HSE06 predicts that NbCuTe2 (001) (space group P21/m) (6.9-Å-thick slab) has a work function Φ of 4.42 eV.